DFT results

orthorhombic SnSi3CGe3 in Pmm2 was studied in GFN1-xTB (tight binding), where its volume equals 20.5 Å³ per atom.
Within r²SCAN, hexagonal InCu5 in P-62m is found to have a volume of 13.0 Å³ per atom.
orthorhombic TiTlCsCl5Br in Imm2 was studied in HSE06, where its volume equals 31.6 Å³ per atom.
orthorhombic TiHfPb2O6 in Imm2 was studied in optB86b-vdW, where its electron effective mass equals 0.39 electron masses.
Within TASK, Mg4ZnCdS6 in C2/m is found to have a computed band gap of 3.21 eV.
Within LDA, half-Heusler LiZnAs in F-43m (remark: doubtful: it includes the strain energy of another functional's geometry) is found to have a formation energy of -0.47 eV per atom.
orthorhombic Ta3HfN4 in Pmmm was studied in PBEsol (remark: without LO-TO splitting), where its highest zone-center phonon equals 600 cm⁻¹.
Within PBEsol+DMFT, orthorhombic AlTi2HfC4 in Pmmm (at the lattice parameters of HfZr2AlC4) is found to have a largest lasting moment of a d shell in the paramagnet of 0.041 μB, a largest instantaneous moment of a d shell of 1.461 μB and a mass enhancement of the quasiparticles of 1.022.
Within r²SCAN, orthorhombic Al2B4N3P3 in C222 (uniaxially strained by +3% along [100]) is found to have a lattice constant a of 4.638 Å, a lattice constant b of 13.39 Å, a lattice constant c of 4.003 Å, a density of 3.101 g/cm³, a mean distance to the nearest neighbour of 1.774 Å and a shortest distance from P to its first shell of neighbours of 2.037 Å.
Within LDA, cubic GaTi3 in Pm-3m (remark: doubtful) is found to have a mean Fermi velocity of 2.177 10⁵ m/s.
Within HISS, Rh2Cu3 in I4/mmm (at 16 GPa) (remark: doubtful: it relaxed to a cell whose proportions differ from the given one's by over 8%) is found to have a magnetic moment of 0.48 μB per atom.
Within r2SCAN+rVV10, tetragonal Co2IrNb in P4/mmm (-1.6% isotropic strain within the (110) plane) is found to have a density of states within about 0.2 eV of the Fermi level of 0.688 states/eV per atom, a mean Fermi velocity of 3.438 10⁵ m/s, an energy relative to the unstrained cell of 12.36 meV/atom and a mean in-plane stress, positive in tension of -9.686 GPa.
Within r²SCAN, tetragonal Al2MgSe4 in I-42m (+1.5% isotropic strain within the (001) plane) (remark: without LO-TO splitting) is found to have a highest zone-center phonon of 407 cm⁻¹.
monoclinic Bi4Se4IBr2Cl in Cm was studied in optPBE-vdW, where its hole mass (harmonic mean over directions) equals 2.440 m_e and its energy of mixing from Bi2Se2IBr and Bi2Se2BrCl in the Pm structure equals 2.828 meV/atom.
In2Al5As4Sb3 in R3m was studied in LDA, where its formation energy equals -0.27 eV per atom.
Within PBEsol, monoclinic BiAlO3 in C2/m (-1% isotropic strain within the (001) plane) is found to have a lowest optical phonon at the zone centre (negative if imaginary) of 71.98 cm⁻¹.
MgZrNi2 in Amm2 was studied in SevenNet-l3i5 (machine-learned potential), where its bulk modulus equals 105 GPa.
SiGe3 in R3m (-1.5% biaxial strain in the (0001) plane) was studied in rev-vdW-DF2, where its energy relative to the unstrained cell equals 5.535 meV/atom and its mean in-plane stress, positive in tension equals -2.635 GPa.
Within PBEsol, Cs3WO3F3 in R3 (remark: doubtful) is found to have an electron effective mass of 3.04 electron masses.
tetragonal AlZnSr4 in P4/mmm was studied in PBEsol, where its shear modulus (Hill average) equals 14.73 GPa, its Young's modulus (Hill average) equals 35.64 GPa, its elastic constant C11 equals 41.57 GPa, its elastic constant C12 equals 10.79 GPa, its elastic constant C13 equals 12.48 GPa and its elastic constant C33 equals 30.67 GPa.
Within PBEsol, trigonal ZrLiSe2 in P-3m1 (uniaxially strained by +1.5% along [0001]) is found to have a density of states within about 0.2 eV of the Fermi level of 0.389 states/eV per atom, a mean Fermi velocity of 5.383 10⁵ m/s, an energy relative to the unstrained cell of 1.049 meV/atom and a uniaxial stress, positive in tension of 1.193 GPa.
tetragonal In4NAs2Sb in I-4 was studied in r²SCAN, where its volume equals 26.0 Å³ per atom.
Within WC, PbCuAgGeS3Se in P1 is found to have a hole mass (harmonic mean over directions) of 1.012 m_e.
Within r2SCAN+SOC, V2MoRu in Fm-3m (remark: doubtful) is found to have a mean Fermi velocity of 3.059 10⁵ m/s.
VGaO2 in R-3m was studied in r²SCAN (remark: doubtful: the cells may be in different spin or electronic states, so their differences needn't come from the stated change), where its volume equals 10.9 Å³ per atom.
tetragonal Rb2TeO4 in I4/mmm was studied in r²SCAN, where its volume equals 16.1 Å³ per atom.
Within PBEsol, tetragonal AuLu2O2 in I4/mmm is found to have a density of states within about 0.2 eV of the Fermi level of 0.173 states/eV per atom, a shear modulus (Hill average) of 41.60 GPa, a Young's modulus (Hill average) of 109.9 GPa, an elastic constant C11 of 178.4 GPa, an elastic constant C12 of 91.39 GPa and an elastic constant C13 of 58.14 GPa.
orthorhombic SnMgPbS3 in Imm2 was studied in MACE-MPA-0 (machine-learned potential), where its lowest optical phonon at the zone centre (negative if imaginary) equals -89.71 cm⁻¹.
Within LDA, cubic GaP2 in Pa-3 is found to have a volume of 17.0 Å³ per atom.
Within r²SCAN, orthorhombic PbSr3O4 in Amm2 (+1.5% isotropic strain within the (100) plane) is found to have a longest distance from Pb to its first shell of neighbours of 3.009 Å and a strain normal to the (100) plane of -0.844 %.
rhombohedral Al6BAs7 in R3m was studied in PET-MAD-S 1.6 (machine-learned potential), where its elastic constant C44 equals 38.41 GPa, its Poisson's ratio (Hill average) equals 0.255, its Vickers hardness (empirical estimate) equals 6.462 GPa, its longitudinal speed of sound in a polycrystal equals 5.833 km/s, its transverse speed of sound in a polycrystal equals 3.347 km/s and its elastic Debye temperature equals 397.2 K.
tetragonal CdAgCa2 in P4/mmm was studied in PBEsol, where its resistivity times mean free path, ρλ (in the basal plane) equals 10.45 10⁻¹⁶ Ω m², its resistivity times mean free path, ρλ (along c) equals 10.27 10⁻¹⁶ Ω m², its Poisson's ratio (Hill average) equals 0.295, its longitudinal speed of sound in a polycrystal equals 3.601 km/s, its transverse speed of sound in a polycrystal equals 1.941 km/s and its elastic Debye temperature equals 219.4 K.